{"formula": "TiAgAl₂(110) surface", "sg": "P4/mmm", "case": "slab thickness = 4.1 Å", "xc": "PBEsol", "DOS near EF (about ±0.2 eV) [states/eV per atom]": 0.829}
{"formula": "NbWSi4", "sg": "Cmmm", "case": "(100) surface, 4.6 Å film", "xc": "PBEsol", "DOS near EF (about ±0.2 eV) [states/eV per atom]": 0.651}
{"formula": "CoNiGe₂Si₂(112̄0) surface", "sg": "R3̄m", "case": "slab thickness = 3.9 Å", "xc": "PBE", "DOS near EF (about ±0.2 eV) [states/eV per atom]": 0.459}
{"formula": "Zr₃NbC₄", "sg": "R3̄m", "xc": "PBE", "DOS near EF (about ±0.2 eV) [states/eV per atom]": 0.272}
{"formula": "TaMoS₄", "sg": "Pm", "case": "2D form, number of layers: 2", "xc": "PBE", "DOS near EF (about ±0.2 eV) [states/eV per atom]": 0.454}
{"formula": "LiFe₆Ge₄(0001) surface", "sg": "R3̄m", "case": "slab thickness = 12.8 Å", "xc": "LDA", "DOS near EF (about ±0.2 eV) [states/eV per atom]": 0.778, "spin polarization ratio near the Fermi energy [%]": -58.14, "maximum atom-resolved spin moment [μB]": 1.850}
{"formula": "Sc₃Al", "sg": "Pm3̄m", "xc": "MS2", "DOS near EF (about ±0.2 eV) [states/eV per atom]": 1.349, "Fermi velocity averaged over the Fermi surface [10⁵ m/s]": 2.499}
{"formula": "WTi₅C₆(100) surface", "sg": "C2/m", "case": "slab thickness = 6.4 Å", "xc": "LDA", "remark": "doubtful", "DOS near EF (about ±0.2 eV) [states/eV per atom]": 0.343}
{"formula": "TiB", "sg": "Pnma", "case": "(001) surface, 6.7 Å film", "xc": "LDA", "DOS near EF (about ±0.2 eV) [states/eV per atom]": 0.803}
{"formula": "B2 nickel monoaluminide(110) surface", "sg": "Pm3̄m", "case": "slab thickness = 12.1 Å", "xc": "LDA", "DOS near EF (about ±0.2 eV) [states/eV per atom]": 0.425}
{"formula": "stage-2 lithiated graphite (LiC₁₂)", "case": "2D form, number of layers: 2", "xc": "PBE+D3(BJ)", "DOS near EF (about ±0.2 eV) [states/eV per atom]": 0.141}
{"formula": "RhPb₂(101) surface", "sg": "I4/mcm", "case": "slab thickness = 6.7 Å", "xc": "PBE", "DOS near EF (about ±0.2 eV) [states/eV per atom]": 0.607}
{"formula": "titanium disilicide", "case": "thin (001)-oriented layer, ~9 Å thick, outermost Ti replaced by Hf", "xc": "LDA", "DOS near EF (about ±0.2 eV) [states/eV per atom]": 0.569}
{"formula": "hexagonal tantalum diboride(112̄0) surface", "case": "slab thickness = 9.3 Å", "xc": "LDA+SOC", "DOS near EF (about ±0.2 eV) [states/eV per atom]": 0.284}
{"formula": "Ti3Pb", "sg": "P63/mmc", "xc": "r2SCAN+rVV10", "DOS near EF (about ±0.2 eV) [states/eV per atom]": 1.109}
{"formula": "orthorhombic cobalt monophosphide(100) surface", "case": "slab thickness = 7.5 Å", "xc": "LDA", "DOS near EF (about ±0.2 eV) [states/eV per atom]": 0.653}
{"formula": "MnP-type PdSi", "sg": "Pnma", "case": "(001) surface, 15.2 Å film", "xc": "PBEsol", "DOS near EF (about ±0.2 eV) [states/eV per atom]": 0.373}
{"formula": "RuIr(112̄0) surface", "sg": "R3̄m", "case": "slab thickness = 5.4 Å", "xc": "PBEsol", "DOS near EF (about ±0.2 eV) [states/eV per atom]": 1.173}
{"formula": "TiMoN(110) surface", "sg": "I4₁md", "case": "slab thickness = 5.9 Å", "xc": "PBEsol", "DOS near EF (about ±0.2 eV) [states/eV per atom]": 0.956}
{"formula": "YB₂C₂", "sg": "P4/mbm", "xc": "PBE", "DOS near EF (about ±0.2 eV) [states/eV per atom]": 0.173}
{"formula": "IrCoSi₄(101) surface", "sg": "P4/mmm", "case": "slab thickness = 12.8 Å", "xc": "r2SCAN", "DOS near EF (about ±0.2 eV) [states/eV per atom]": 0.290}
{"formula": "hexagonal niobium disilicide(0001) surface", "case": "slab thickness = 13.1 Å", "xc": "r2SCAN", "DOS near EF (about ±0.2 eV) [states/eV per atom]": 0.595}
{"formula": "hcp elemental lead(0001) surface", "case": "slab thickness = 14.6 Å", "xc": "PBEsol", "DOS near EF (about ±0.2 eV) [states/eV per atom]": 0.687}
{"formula": "In₆Al(100) surface", "sg": "C2/m", "case": "slab thickness = 17.5 Å", "xc": "r2SCAN", "DOS near EF (about ±0.2 eV) [states/eV per atom]": 0.383}
{"formula": "Fe₆Co₅Ni(010) surface", "sg": "Cmmm", "case": "slab thickness = 11.9 Å", "xc": "r2SCAN", "DOS near EF (about ±0.2 eV) [states/eV per atom]": 0.532, "spin polarization ratio near the Fermi energy [%]": -51.50, "maximum atom-resolved spin moment [μB]": 3.141}
{"formula": "CeFeSi(100) surface", "sg": "P4/nmm", "case": "slab thickness = 10.0 Å", "xc": "PBEsol", "remark": "doubtful: the average over energy may be far from the value at the Fermi level itself, and can even change the other way", "DOS near EF (about ±0.2 eV) [states/eV per atom]": 1.297}
{"formula": "delta′-NbN", "sg": "P63/mmc", "case": "(10-10) surface, 5.1 Å film", "xc": "r2SCAN", "DOS near EF (about ±0.2 eV) [states/eV per atom]": 0.677}
{"formula": "α-elemental iron(001) surface", "case": "slab thickness = 12.9 Å", "xc": "PBE", "DOS near EF (about ±0.2 eV) [states/eV per atom]": 1.163, "spin polarization ratio near the Fermi energy [%]": -2.19, "maximum atom-resolved spin moment [μB]": 2.888}
{"formula": "AlCu(112̄0) surface", "sg": "R3̄m", "case": "slab thickness = 5.5 Å", "xc": "LDA", "DOS near EF (about ±0.2 eV) [states/eV per atom]": 0.450}
{"formula": "Zr₂AlN₃(001) surface", "sg": "I4/mmm", "case": "slab thickness = 13.3 Å", "xc": "PBEsol", "DOS near EF (about ±0.2 eV) [states/eV per atom]": 0.356}
{"formula": "AgAl", "sg": "R3̄m", "xc": "LDA", "DOS near EF (about ±0.2 eV) [states/eV per atom]": 0.337}
{"formula": "FeCl2", "sg": "R-3m", "case": "sheet, 3 layers", "xc": "LDA (VWN)", "DOS near EF (about ±0.2 eV) [states/eV per atom]": 0.829, "spin polarization ratio near the Fermi energy [%]": -100, "maximum atom-resolved spin moment [μB]": 3.491}